Relaxed structures from a DFT study of interstitial C at the Si core of the basal 90° Shockley partial in SiC (P63mc)

They can include metastable forms and reference structures, such as a clean host or a free molecule. Learned potentials proposed many of the starting structures, and made any amorphous part.

The defect in the dipole's cell (C449Si448, charge +1, net moment 1 μB), relaxed in r2SCAN:
897
Lattice="19.5304 -20.1947 -1.4829 17.7455 20.1947 1.5496 0 0 12.3107" pbc="T T T"
C 7.01 -2.979 -0.083
Si 5.332 -2.254 -0.1
C 19.104 -17.97 -0.018
Si 20.904 -17.346 -0.024
C 20.985 -15.452 -0.004
C 15.693 -15.422 -0.001
Si 17.468 -14.799 0.001
Si 22.779 -14.829 0.001
C 17.501 -12.907 0.019
C 22.816 -12.924 0.025
Si 15.74 -12.272 0.02
Si 21.043 -12.288 0.024
Si 26.39 -12.319 0.047
C 10.43 -10.413 0.024
C 15.737 -10.394 0.036
C 21.052 -10.393 0.041
Si 13.965 -9.775 0.035
Si 19.273 -9.761 0.042
Si 24.62 -9.755 0.049
C 8.648 -7.95 0.003
Si 10.42 -7.354 0.036
C 31.815 -5.322 0.044
Si 6.934 -4.852 -0.033
C 33.739 -2.815 0.014
C 28.171 -2.608 0.032
Si 31.977 -2.155 0.01
C 26.4 -10.401 0.053
C 13.941 -7.898 0.051
C 19.25 -7.864 0.058
C 24.615 -7.837 0.062
C 29.975 -7.832 0.06
Si 15.696 -7.257 0.059
Si 21.021 -7.235 0.062
Si 26.4 -7.192 0.066
C 10.412 -5.506 0.061
C 15.644 -5.374 0.081
C 20.967 -5.342 0.078
C 26.386 -5.272 0.081
Si 12.138 -4.817 0.083
Si 17.391 -4.728 0.083
Si 22.735 -4.702 0.081
Si 28.181 -4.591 0.05
C 12.083 -2.933 0.129
C 17.276 -2.836 0.101
C 22.62 -2.804 0.098
Si 15.479 -2.219 0.116
Si 20.792 -2.192 0.096
Si 26.222 -2.095 0.13
C 15.254 -0.334 0.141
C 20.586 -0.306 0.098
Si 18.771 0.322 0.103
Si 10.319 -2.407 0.155
Si 13.426 0.279 0.191
Si 24.044 0.364 0.161
C 25.82 -0.241 0.323
C 9.896 -0.574 0.452
C 8.309 -0.559 1.101
Si 7.889 -2.391 1.442
C 2.93 -0.319 1.423
C 29.628 -0.2 1.393
Si 4.759 0.292 1.371
C 4.939 2.182 1.435
Si 6.779 2.766 1.44
Si 18.247 -17.332 1.522
C 23.658 -15.473 1.535
C 18.33 -15.441 1.537
Si 14.839 -14.771 1.54
Si 20.113 -14.813 1.539
Si 7.766 -7.349 1.536
C 7.779 -5.494 1.521
C 4.436 -2.876 1.451
Si 2.712 -2.214 1.458
Si 34.666 -2.186 1.549
Si 29.206 -2.061 1.537
C 34.869 -0.29 1.533
Si 36.681 0.334 1.526
Si 31.414 0.389 1.479
C 31.594 2.277 1.525
Si 33.368 2.886 1.532
Si 28.173 3.035 1.532
C 6.821 4.675 1.496
C 28.182 4.876 1.547
Si 29.954 5.46 1.549
Si 10.431 10.432 1.548
C 15.799 12.31 1.537
C 21.099 12.283 1.534
Si 17.584 12.931 1.532
Si 22.871 12.888 1.534
Si 12.244 12.969 1.538
C 17.643 14.825 1.514
C 22.907 14.764 1.512
Si 14.102 15.481 1.517
Si 19.434 15.452 1.506
C 19.552 17.349 1.477
Si 17.809 17.995 1.484
C 14.859 -12.89 1.557
C 20.152 -12.914 1.559
C 25.489 -12.948 1.579
Si 13.095 -12.266 1.556
Si 18.386 -12.282 1.56
Si 23.714 -12.299 1.569
C 13.089 -10.402 1.57
C 18.389 -10.394 1.577
C 23.725 -10.393 1.584
Si 11.315 -9.802 1.566
Si 16.615 -9.762 1.578
Si 21.942 -9.759 1.583
Si 27.293 -9.755 1.596
C 11.302 -7.943 1.576
C 16.588 -7.873 1.595
C 21.926 -7.855 1.599
C 27.297 -7.827 1.603
Si 13.054 -7.295 1.592
Si 18.351 -7.243 1.6
Si 23.704 -7.22 1.602
Si 29.08 -7.18 1.597
C 13.019 -5.422 1.617
C 18.294 -5.355 1.618
C 23.66 -5.32 1.617
C 29.092 -5.242 1.59
Si 9.542 -4.916 1.601
Si 14.752 -4.751 1.625
Si 20.051 -4.717 1.62
Si 25.439 -4.668 1.622
Si 30.924 -4.665 1.578
C 19.931 -2.823 1.633
C 25.338 -2.772 1.65
C 30.994 -2.762 1.556
Si 18.122 -2.202 1.639
Si 23.474 -2.172 1.642
C 17.917 -0.316 1.645
Si 21.395 0.337 1.648
C 10.511 2.085 1.647
C 15.939 2.202 1.639
C 21.247 2.228 1.622
C 26.434 2.396 1.603
Si 12.305 2.769 1.643
Si 17.7 2.838 1.623
Si 22.98 2.881 1.611
C 12.239 4.672 1.601
C 17.616 4.726 1.598
C 22.923 4.761 1.59
Si 8.628 5.285 1.562
Si 14.022 5.331 1.598
Si 19.379 5.366 1.59
Si 24.663 5.435 1.574
C 8.638 7.217 1.556
C 13.994 7.239 1.576
C 19.341 7.257 1.573
C 24.645 7.301 1.568
C 29.957 7.325 1.565
Si 12.206 7.862 1.569
Si 17.559 7.88 1.572
Si 22.869 7.896 1.568
Si 28.182 7.927 1.564
C 12.208 9.776 1.554
C 17.551 9.771 1.555
C 22.857 9.766 1.557
Si 15.777 10.407 1.552
Si 21.089 10.398 1.552
Si 26.398 10.383 1.561
C 9.557 -3.087 1.666
C 14.652 -2.858 1.654
Si 12.867 -2.259 1.677
C 23.188 -0.29 1.668
Si 16.103 0.309 1.668
C 12.578 -0.377 1.759
Si 26.614 0.551 1.828
Si 10.705 0.186 1.89
Si 7.492 0.206 2.749
Si 28.793 0.567 2.843
C 5.619 -0.361 2.881
Si 6.934 -4.852 3.045
C 7.011 -2.979 2.994
Si 5.332 -2.254 2.977
Si 2.073 0.321 2.971
C 7.686 2.104 2.969
C 2.241 2.212 2.992
Si 4.057 2.825 2.982
Si 5.932 5.33 3.037
C 20.288 14.808 3.049
Si 22.07 15.422 3.043
C 16.891 17.364 3.03
C 19.102 -17.97 3.058
Si 20.903 -17.346 3.052
C 20.985 -15.452 3.074
C 15.691 -15.421 3.076
Si 17.467 -14.799 3.078
Si 22.778 -14.829 3.078
C 17.502 -12.906 3.096
C 22.815 -12.924 3.103
Si 15.741 -12.27 3.097
Si 21.043 -12.288 3.102
Si 26.39 -12.319 3.125
C 10.43 -10.412 3.101
C 15.738 -10.393 3.113
C 21.052 -10.393 3.119
C 26.399 -10.4 3.131
Si 13.965 -9.774 3.112
Si 19.273 -9.761 3.119
Si 24.619 -9.754 3.127
C 8.648 -7.95 3.081
C 13.941 -7.897 3.129
C 19.249 -7.864 3.136
C 24.614 -7.837 3.139
C 29.972 -7.826 3.137
Si 10.42 -7.354 3.114
Si 15.696 -7.256 3.137
Si 21.02 -7.235 3.14
Si 26.398 -7.191 3.142
C 10.412 -5.506 3.139
C 31.807 -5.312 3.122
Si 28.173 -4.589 3.124
C 33.72 -2.805 3.092
C 28.151 -2.607 3.101
Si 31.948 -2.149 3.088
C 32.184 -0.256 3.054
Si 34.016 0.354 3.067
C 34.203 2.241 3.072
C 29.014 2.402 3.052
Si 9.546 2.691 3.139
Si 25.565 2.984 3.117
Si 30.775 2.954 3.06
C 9.529 4.625 3.118
C 14.938 4.71 3.142
C 20.275 4.738 3.133
C 25.548 4.835 3.119
C 30.815 4.822 3.084
Si 11.322 5.295 3.131
Si 16.71 5.353 3.135
Si 22.026 5.387 3.124
Si 27.305 5.473 3.092
C 11.312 7.219 3.11
C 16.673 7.252 3.114
C 21.996 7.27 3.109
C 27.297 7.329 3.103
Si 9.532 7.861 3.096
Si 14.886 7.872 3.112
Si 20.219 7.885 3.109
Si 25.521 7.92 3.103
C 9.538 9.784 3.087
C 14.883 9.772 3.094
C 20.208 9.768 3.094
C 25.512 9.776 3.1
Si 13.106 10.415 3.091
Si 18.438 10.404 3.091
Si 23.737 10.389 3.094
C 13.126 12.329 3.08
C 18.457 12.3 3.073
C 23.739 12.26 3.078
Si 14.92 12.944 3.074
Si 20.234 12.919 3.07
C 14.974 14.842 3.059
Si 16.778 15.465 3.05
C 15.644 -5.373 3.159
C 20.964 -5.343 3.156
C 26.38 -5.269 3.153
Si 12.138 -4.817 3.16
Si 17.391 -4.727 3.161
Si 22.731 -4.703 3.16
C 12.084 -2.933 3.207
C 17.278 -2.834 3.181
C 22.609 -2.808 3.177
Si 10.32 -2.407 3.233
Si 15.481 -2.218 3.194
Si 20.78 -2.19 3.175
Si 26.207 -2.117 3.18
C 15.257 -0.333 3.22
C 20.549 -0.306 3.179
Si 18.753 0.323 3.184
Si 23.975 0.371 3.208
C 13.247 2.171 3.194
C 18.601 2.215 3.166
C 23.864 2.263 3.158
Si 15.02 2.818 3.175
Si 20.348 2.854 3.155
C 25.783 -0.252 3.256
Si 13.427 0.279 3.27
C 9.897 -0.574 3.529
C 8.309 -0.559 4.179
Si 4.759 0.292 4.448
C 4.436 -2.876 4.529
Si 7.889 -2.391 4.52
Si 2.712 -2.214 4.535
C 2.93 -0.319 4.499
C 29.42 -0.157 4.514
C 4.939 2.182 4.512
Si 6.779 2.766 4.518
C 18.004 19.891 4.542
Si 18.247 -17.331 4.599
C 23.658 -15.473 4.613
C 18.33 -15.44 4.615
Si 14.846 -14.762 4.619
Si 20.113 -14.812 4.616
C 14.863 -12.885 4.634
C 20.153 -12.913 4.637
Si 13.097 -12.265 4.634
Si 18.386 -12.281 4.638
Si 23.713 -12.298 4.647
C 13.09 -10.401 4.647
Si 11.315 -9.802 4.644
Si 7.767 -7.348 4.614
C 7.779 -5.494 4.598
C 30.964 -2.736 4.635
Si 34.662 -2.184 4.623
Si 29.154 -2.053 4.627
C 34.867 -0.289 4.598
Si 36.679 0.334 4.597
Si 31.35 0.417 4.572
C 31.581 2.289 4.602
Si 33.365 2.888 4.609
Si 28.2 3.021 4.609
C 6.821 4.675 4.574
C 28.18 4.864 4.626
Si 8.628 5.285 4.639
Si 24.655 5.45 4.646
Si 29.956 5.458 4.628
C 8.637 7.217 4.634
C 24.642 7.311 4.643
C 29.955 7.324 4.643
Si 12.205 7.862 4.647
Si 22.867 7.901 4.646
Si 28.183 7.929 4.642
C 12.207 9.777 4.631
C 17.551 9.771 4.633
C 22.856 9.769 4.635
Si 10.43 10.435 4.625
Si 15.777 10.407 4.63
Si 21.088 10.399 4.63
Si 26.398 10.384 4.64
C 15.8 12.31 4.614
C 21.099 12.284 4.612
Si 17.584 12.932 4.61
Si 22.871 12.888 4.612
Si 12.241 12.975 4.616
C 17.643 14.825 4.591
C 22.908 14.764 4.59
Si 14.094 15.487 4.594
Si 19.434 15.452 4.583
C 19.552 17.349 4.555
Si 17.809 17.995 4.561
C 25.489 -12.948 4.656
C 18.389 -10.393 4.655
C 23.725 -10.392 4.662
Si 16.615 -9.762 4.656
Si 21.942 -9.758 4.661
Si 27.292 -9.753 4.674
C 11.302 -7.943 4.654
C 16.588 -7.873 4.673
C 21.926 -7.854 4.676
C 27.295 -7.822 4.681
Si 13.054 -7.295 4.67
Si 18.352 -7.243 4.678
Si 23.703 -7.219 4.68
Si 29.077 -7.176 4.675
C 13.019 -5.422 4.695
C 18.295 -5.354 4.697
C 23.659 -5.319 4.696
C 29.084 -5.234 4.668
Si 9.542 -4.916 4.679
Si 14.752 -4.75 4.703
Si 20.052 -4.716 4.7
Si 25.437 -4.667 4.696
Si 30.912 -4.652 4.656
C 9.557 -3.087 4.743
C 14.652 -2.858 4.732
C 19.934 -2.821 4.718
C 25.334 -2.77 4.716
Si 18.123 -2.201 4.721
Si 23.465 -2.167 4.716
C 17.918 -0.315 4.733
C 23.152 -0.284 4.728
Si 21.374 0.337 4.717
Si 26.381 0.55 4.748
C 10.511 2.085 4.725
C 15.938 2.202 4.719
C 21.24 2.231 4.696
C 26.446 2.367 4.662
Si 12.305 2.769 4.721
Si 17.699 2.838 4.705
Si 22.97 2.889 4.686
C 12.239 4.672 4.679
C 17.616 4.726 4.678
C 22.919 4.767 4.664
Si 14.022 5.331 4.676
Si 19.379 5.367 4.671
C 13.994 7.239 4.653
C 19.341 7.258 4.652
Si 17.559 7.88 4.65
Si 12.867 -2.259 4.755
C 12.578 -0.377 4.837
Si 16.103 0.309 4.751
Si 10.705 0.186 4.968
Si 7.492 0.206 5.827
C 5.619 -0.361 5.958
Si 2.072 0.32 6.046
C 7.686 2.104 6.047
C 19.104 -17.969 6.134
Si 20.904 -17.346 6.129
Si 6.934 -4.852 6.123
C 7.011 -2.979 6.072
Si 5.332 -2.254 6.055
C 32.198 -0.253 6.104
Si 34.022 0.355 6.127
Si 28.864 0.614 6.142
C 2.241 2.212 6.068
C 34.203 2.243 6.147
C 29.052 2.448 6.146
Si 4.057 2.825 6.059
Si 5.932 5.33 6.114
Si 14.92 12.945 6.15
Si 20.234 12.919 6.147
C 14.972 14.844 6.134
C 20.288 14.807 6.126
Si 22.07 15.422 6.121
Si 16.776 15.466 6.127
C 16.888 17.365 6.105
C 20.985 -15.452 6.151
C 15.696 -15.418 6.156
Si 17.47 -14.797 6.158
Si 22.778 -14.829 6.156
C 17.502 -12.905 6.175
C 22.816 -12.923 6.18
Si 15.741 -12.27 6.177
Si 21.044 -12.287 6.18
Si 26.39 -12.318 6.202
C 10.43 -10.413 6.179
C 15.738 -10.393 6.192
C 21.053 -10.392 6.197
C 26.399 -10.4 6.209
Si 13.965 -9.774 6.191
Si 19.273 -9.76 6.197
Si 24.619 -9.752 6.205
C 8.648 -7.95 6.159
C 13.941 -7.898 6.207
C 19.251 -7.863 6.214
C 24.615 -7.833 6.217
C 29.973 -7.827 6.212
Si 10.42 -7.354 6.192
Si 15.696 -7.256 6.215
Si 21.022 -7.233 6.218
Si 26.398 -7.185 6.222
C 10.412 -5.506 6.216
C 15.644 -5.373 6.237
C 20.969 -5.339 6.235
C 26.379 -5.257 6.233
C 31.807 -5.311 6.192
Si 12.138 -4.817 6.238
Si 17.391 -4.727 6.24
Si 22.737 -4.697 6.241
Si 28.173 -4.583 6.211
C 33.721 -2.805 6.166
C 28.15 -2.591 6.196
Si 26.202 -2.106 6.248
Si 31.95 -2.146 6.162
C 25.683 -0.268 6.196
C 18.606 2.215 6.247
C 23.862 2.269 6.22
Si 9.546 2.691 6.216
Si 20.354 2.853 6.238
Si 25.553 3.017 6.189
Si 30.801 2.977 6.151
C 9.529 4.625 6.196
C 14.937 4.71 6.22
C 20.278 4.737 6.214
C 30.827 4.838 6.166
C 25.545 4.855 6.175
Si 11.322 5.295 6.209
Si 16.71 5.354 6.213
Si 22.03 5.385 6.206
Si 27.309 5.476 6.171
C 11.312 7.219 6.188
C 16.673 7.252 6.192
C 21.999 7.268 6.189
C 27.299 7.33 6.179
Si 9.532 7.862 6.173
Si 14.885 7.872 6.189
Si 20.22 7.885 6.188
Si 25.522 7.916 6.183
C 9.537 9.786 6.164
C 14.883 9.772 6.172
C 20.208 9.767 6.172
C 25.512 9.774 6.179
Si 13.105 10.416 6.168
Si 18.438 10.404 6.169
Si 23.738 10.388 6.172
C 13.126 12.33 6.155
C 18.458 12.3 6.151
C 23.739 12.259 6.156
C 12.083 -2.933 6.284
C 17.277 -2.834 6.26
C 22.624 -2.798 6.264
Si 10.319 -2.407 6.31
Si 15.48 -2.218 6.273
Si 20.79 -2.188 6.259
C 15.255 -0.333 6.3
C 20.574 -0.303 6.275
Si 13.427 0.279 6.349
Si 18.764 0.323 6.272
Si 23.95 0.375 6.264
C 13.247 2.171 6.273
Si 15.019 2.818 6.254
C 9.897 -0.574 6.607
Si 26.804 0.673 7.239
C 8.309 -0.559 7.257
Si 4.759 0.292 7.525
C 4.435 -2.876 7.606
Si 7.889 -2.391 7.597
Si 2.712 -2.214 7.612
C 2.929 -0.319 7.576
C 29.66 -0.18 7.636
C 4.939 2.183 7.589
Si 6.779 2.766 7.596
C 19.551 17.349 7.631
Si 17.808 17.996 7.637
C 18.003 19.892 7.614
Si 18.253 -17.331 7.678
C 23.658 -15.473 7.69
C 18.333 -15.44 7.693
Si 14.84 -14.772 7.698
Si 20.115 -14.812 7.695
C 14.86 -12.891 7.712
C 20.153 -12.913 7.715
C 25.489 -12.948 7.734
Si 13.096 -12.264 7.714
Si 18.387 -12.281 7.716
Si 23.714 -12.298 7.725
C 13.09 -10.401 7.726
C 18.39 -10.393 7.733
C 23.726 -10.392 7.739
Si 11.315 -9.802 7.722
Si 16.615 -9.762 7.734
Si 21.944 -9.756 7.739
C 11.302 -7.943 7.731
Si 7.767 -7.349 7.692
Si 13.054 -7.295 7.747
Si 29.081 -7.18 7.75
C 7.779 -5.494 7.676
C 29.094 -5.244 7.743
Si 30.924 -4.663 7.734
C 30.993 -2.759 7.713
Si 34.666 -2.185 7.698
Si 29.204 -2.05 7.717
C 34.871 -0.289 7.667
Si 36.682 0.334 7.671
Si 31.439 0.398 7.665
C 31.599 2.286 7.688
C 26.452 2.426 7.674
Si 33.373 2.89 7.694
Si 28.199 3.055 7.695
C 6.821 4.675 7.651
C 22.929 4.758 7.746
C 28.191 4.888 7.71
Si 8.628 5.285 7.717
Si 19.38 5.366 7.749
Si 24.67 5.428 7.737
Si 29.962 5.467 7.709
C 8.637 7.217 7.711
C 13.993 7.239 7.731
C 19.341 7.257 7.73
C 24.649 7.296 7.725
C 29.96 7.33 7.722
Si 12.205 7.863 7.724
Si 17.559 7.88 7.728
Si 22.872 7.894 7.725
Si 28.184 7.927 7.722
C 12.207 9.777 7.708
C 17.551 9.771 7.711
C 22.859 9.765 7.713
Si 10.431 10.434 7.702
Si 15.777 10.407 7.707
Si 21.09 10.397 7.708
Si 26.398 10.383 7.718
C 15.8 12.31 7.69
C 21.1 12.283 7.69
Si 17.584 12.932 7.686
Si 22.871 12.888 7.69
Si 12.241 12.975 7.69
C 17.643 14.825 7.668
C 22.908 14.763 7.668
Si 14.095 15.488 7.67
Si 19.434 15.452 7.66
Si 27.292 -9.753 7.751
C 16.589 -7.873 7.751
C 21.93 -7.85 7.754
C 27.296 -7.823 7.757
Si 18.352 -7.243 7.756
Si 23.709 -7.212 7.759
C 13.019 -5.422 7.773
C 18.295 -5.355 7.774
C 23.67 -5.307 7.775
Si 9.541 -4.916 7.756
Si 14.751 -4.751 7.78
Si 20.053 -4.716 7.778
Si 25.45 -4.646 7.784
C 9.557 -3.087 7.821
C 14.651 -2.859 7.81
C 19.935 -2.822 7.795
C 25.369 -2.722 7.82
Si 12.866 -2.259 7.833
Si 18.124 -2.202 7.799
Si 23.494 -2.159 7.806
C 17.921 -0.317 7.812
C 23.244 -0.278 7.84
Si 16.105 0.309 7.829
Si 21.422 0.339 7.817
C 10.511 2.085 7.803
C 15.94 2.202 7.797
C 21.257 2.228 7.779
Si 12.304 2.769 7.799
Si 17.701 2.838 7.783
Si 22.992 2.878 7.771
C 12.238 4.672 7.757
C 17.617 4.726 7.756
Si 14.021 5.331 7.753
C 12.577 -0.377 7.914
Si 10.704 0.186 8.046
C 27.184 0.025 8.842
Si 7.491 0.206 8.905
C 5.618 -0.36 9.036
C 7.01 -2.979 9.149
Si 5.332 -2.254 9.132
Si 2.072 0.321 9.124
C 7.686 2.104 9.125
C 2.242 2.212 9.146
Si 4.057 2.825 9.137
C 19.108 -17.97 9.214
Si 20.906 -17.346 9.208
C 20.986 -15.452 9.229
C 15.695 -15.421 9.233
Si 17.469 -14.798 9.235
Si 22.779 -14.829 9.234
C 8.648 -7.951 9.237
Si 6.934 -4.852 9.2
C 33.738 -2.814 9.245
Si 31.975 -2.153 9.241
C 32.263 -0.263 9.199
Si 34.053 0.35 9.215
Si 28.91 0.515 9.179
C 34.214 2.241 9.228
C 29.009 2.382 9.229
Si 30.776 2.949 9.231
C 30.816 4.819 9.244
Si 5.932 5.33 9.192
C 9.538 9.786 9.241
C 14.883 9.772 9.249
C 20.209 9.766 9.25
Si 13.105 10.415 9.244
Si 18.439 10.404 9.246
Si 23.739 10.387 9.25
C 13.126 12.329 9.23
C 18.458 12.299 9.228
C 23.739 12.259 9.233
Si 14.92 12.944 9.226
Si 20.234 12.918 9.225
C 14.973 14.842 9.209
C 20.288 14.807 9.203
Si 22.069 15.422 9.198
Si 16.777 15.465 9.203
C 16.89 17.364 9.18
C 17.502 -12.906 9.252
C 22.816 -12.923 9.258
Si 15.74 -12.272 9.254
Si 21.044 -12.287 9.257
Si 26.39 -12.319 9.28
C 10.43 -10.413 9.257
C 15.738 -10.394 9.269
C 21.053 -10.392 9.273
C 26.4 -10.4 9.286
Si 13.965 -9.774 9.268
Si 19.274 -9.76 9.275
Si 24.62 -9.753 9.282
C 13.942 -7.898 9.284
C 19.251 -7.863 9.291
C 24.616 -7.834 9.295
C 29.974 -7.829 9.29
Si 10.42 -7.354 9.27
Si 15.696 -7.257 9.292
Si 21.022 -7.233 9.296
Si 26.4 -7.187 9.299
C 10.412 -5.507 9.294
C 15.644 -5.374 9.315
C 20.97 -5.34 9.312
C 26.388 -5.261 9.313
C 31.813 -5.32 9.272
Si 12.138 -4.817 9.316
Si 17.391 -4.728 9.317
Si 22.738 -4.698 9.318
Si 28.196 -4.603 9.291
C 17.277 -2.836 9.336
C 22.627 -2.801 9.338
C 28.198 -2.648 9.284
Si 15.48 -2.219 9.35
Si 20.795 -2.192 9.335
C 20.587 -0.308 9.348
Si 18.773 0.322 9.346
C 18.612 2.214 9.323
C 23.894 2.253 9.304
Si 9.545 2.691 9.294
Si 15.02 2.818 9.331
Si 20.362 2.851 9.315
Si 25.605 2.926 9.281
C 9.529 4.625 9.273
C 14.937 4.71 9.297
C 20.281 4.736 9.29
C 25.567 4.801 9.266
Si 11.321 5.295 9.286
Si 16.71 5.354 9.291
Si 22.034 5.38 9.283
Si 27.309 5.472 9.254
C 11.312 7.219 9.265
C 16.673 7.252 9.27
C 21.999 7.264 9.266
C 27.298 7.329 9.259
Si 9.532 7.862 9.251
Si 14.885 7.872 9.267
Si 20.221 7.883 9.265
Si 25.524 7.915 9.261
C 25.512 9.773 9.257
C 12.083 -2.933 9.362
Si 10.319 -2.407 9.388
Si 26.28 -2.134 9.384
C 15.255 -0.334 9.376
Si 13.426 0.279 9.426
Si 24.136 0.374 9.367
C 13.247 2.171 9.35
C 25.995 -0.262 9.646
C 9.896 -0.574 9.685
C 8.308 -0.559 10.335
Si 4.758 0.292 10.604
C 4.435 -2.876 10.684
Si 7.889 -2.391 10.675
Si 2.711 -2.214 10.69
C 2.927 -0.319 10.655
C 29.688 -0.21 10.681
Si 31.456 0.385 10.735
C 4.938 2.183 10.667
Si 6.779 2.766 10.673
C 6.821 4.675 10.729
C 17.643 14.824 10.745
C 22.908 14.764 10.745
Si 14.101 15.482 10.748
Si 19.434 15.452 10.738
C 19.552 17.349 10.708
Si 17.809 17.995 10.714
C 18.003 19.892 10.692
Si 18.252 -17.331 10.755
C 23.658 -15.473 10.768
C 18.332 -15.44 10.771
Si 14.84 -14.771 10.774
Si 20.114 -14.812 10.772
C 14.86 -12.89 10.79
C 20.153 -12.913 10.792
C 25.489 -12.948 10.812
Si 13.096 -12.266 10.79
Si 18.386 -12.282 10.794
Si 23.714 -12.299 10.802
C 13.09 -10.402 10.803
C 18.389 -10.393 10.81
C 23.726 -10.392 10.817
Si 11.315 -9.803 10.799
Si 16.615 -9.763 10.811
Si 21.942 -9.759 10.816
Si 27.292 -9.754 10.828
C 11.302 -7.943 10.809
C 16.588 -7.874 10.828
C 21.927 -7.855 10.832
C 27.297 -7.825 10.835
Si 7.766 -7.348 10.769
Si 13.054 -7.295 10.825
Si 18.352 -7.243 10.833
Si 23.705 -7.219 10.836
Si 29.083 -7.184 10.832
C 7.779 -5.494 10.754
C 29.1 -5.253 10.829
Si 9.541 -4.916 10.834
Si 30.932 -4.671 10.814
C 31.012 -2.769 10.793
Si 34.673 -2.187 10.779
Si 29.231 -2.072 10.788
C 34.888 -0.292 10.757
Si 36.689 0.333 10.754
C 31.597 2.277 10.763
Si 23.001 2.871 10.845
Si 33.372 2.887 10.768
Si 28.177 3.022 10.782
C 12.238 4.672 10.834
C 17.617 4.726 10.832
C 22.931 4.754 10.82
C 28.185 4.869 10.784
Si 8.628 5.285 10.794
Si 14.021 5.331 10.831
Si 19.381 5.365 10.825
Si 24.674 5.421 10.804
Si 29.954 5.457 10.786
C 8.637 7.217 10.789
C 13.993 7.239 10.809
C 19.342 7.257 10.807
C 24.649 7.292 10.798
C 29.957 7.324 10.799
Si 12.205 7.862 10.802
Si 17.559 7.88 10.805
Si 22.873 7.892 10.801
Si 28.183 7.927 10.799
C 12.208 9.777 10.786
C 17.552 9.771 10.788
C 22.859 9.764 10.79
Si 10.431 10.433 10.78
Si 15.777 10.407 10.785
Si 21.09 10.396 10.785
Si 26.398 10.382 10.795
C 15.799 12.31 10.768
C 21.1 12.282 10.767
Si 17.584 12.931 10.764
Si 22.871 12.888 10.767
Si 12.243 12.97 10.768
C 13.018 -5.423 10.85
C 18.294 -5.356 10.851
C 23.664 -5.32 10.851
Si 14.751 -4.751 10.858
Si 20.052 -4.717 10.854
Si 25.445 -4.669 10.865
C 9.557 -3.087 10.899
C 14.65 -2.859 10.887
C 19.934 -2.824 10.869
C 25.355 -2.776 10.901
Si 12.866 -2.259 10.91
Si 18.124 -2.203 10.874
Si 23.5 -2.169 10.877
C 17.921 -0.318 10.884
C 23.278 -0.284 10.892
Si 16.105 0.309 10.903
Si 21.446 0.335 10.875
C 10.511 2.085 10.88
C 15.941 2.202 10.873
C 21.265 2.225 10.852
C 26.449 2.362 10.852
Si 12.304 2.769 10.876
Si 17.702 2.837 10.858
C 12.576 -0.377 10.991
Si 10.704 0.186 11.123
Si 26.65 0.532 11.215
Si 7.492 0.206 11.982
C 5.618 -0.36 12.113
Si 28.857 0.55 12.137
Si 2.072 0.32 12.205
C 7.686 2.104 12.202
C 2.242 2.212 12.225
Si 4.057 2.825 12.215
C 32.259 -0.266 12.279
Si 34.049 0.35 12.295
C 34.212 2.24 12.305
C 29.024 2.401 12.303
Si 30.781 2.952 12.304
C 30.819 4.822 12.32
Si 5.932 5.33 12.269
Si 27.305 5.473 12.326
C 11.312 7.219 12.343
C 16.673 7.252 12.347
C 21.999 7.265 12.342
C 27.298 7.329 12.335
Si 9.532 7.862 12.329
Si 14.886 7.872 12.344
Si 20.221 7.884 12.342
Si 25.522 7.913 12.336
C 9.538 9.785 12.319
C 14.883 9.772 12.327
C 20.209 9.767 12.327
C 25.512 9.772 12.333
Si 13.106 10.414 12.323
Si 18.438 10.404 12.324
Si 23.738 10.387 12.327
C 13.127 12.327 12.31
C 18.457 12.299 12.306
C 23.739 12.259 12.311
Si 14.92 12.943 12.305
Si 20.234 12.918 12.302
C 14.976 14.839 12.289
C 20.288 14.807 12.281
Si 22.069 15.422 12.276
Si 16.779 15.464 12.282
C 16.896 17.362 12.26
C 13.246 2.171 12.427
C 18.61 2.214 12.398
C 23.872 2.255 12.396
Si 9.545 2.691 12.372
Si 15.019 2.818 12.407
Si 20.36 2.85 12.387
Si 25.57 2.975 12.373
C 9.529 4.625 12.351
C 14.937 4.71 12.374
C 20.28 4.735 12.365
C 25.551 4.831 12.35
Si 11.322 5.295 12.364
Si 16.71 5.354 12.367
Si 22.034 5.381 12.356
C 18.003 19.891 13.777
